DFT results

## HfReSi (No. 157), neutral missing hafnium atom (VHf), 27-atom cell, from the pure elements
PET-OMAD-S (machine-learned potential) results
formation energy: 4.6 eV